First-principles data

According to r²SCAN+rVV10, the reaction GeH4(g) + Cl* → GeH3* + HCl(g) (exchange with a surface group; the two bonds swap partners) at a surface Ge atom on Cl-terminated Ge(110) (lateral cell area of 1.36 nm²) (remark: includes the strain of a crowded layer) has a R(Ge-Ge) in the transition-state geometry, new bond of 2.87 Å, a d(H–Cl) at the TS (bond formed) of 1.66 Å, a d(Ge–H) at the TS (bond cleaved) of 1.87 Å, a d(Ge–Cl) at the TS (bond cleaved) of 3.14 Å and a lower bound on the imaginary vibrational wavenumber of the transition state of 640 cm⁻¹.